## chalcopyrite AgAlSe2 [I-42d], temperature: 300
HSE06 results
lattice thermal cond. κ_latt ∥ c (T = 300 K, HSE06, Boltzmann eq.): 1.04 W m-1 K-1

## V6FeGe [No. 200]
r²SCAN results
second-highest principal plasma energy divided by the highest: 1
solar absorptivity of a planar surface: 34 %
visible light transmittance of a film 200 nm thick: 0.00 %
localised surface plasmon Q factor (−ε1/ε2) for 555 nm light: 0.17
reflectance at 555 nm: 62 %
polarization contrast in reflectance at 555 nm: 0 points

## TaRhP [No. 62]
r²SCAN results
ΔHf: -0.86 eV atom⁻¹

## Ca5P3F [P63/mcm]
r²SCAN+rVV10 results
net magnetic moment μ: 0.00 μB/atom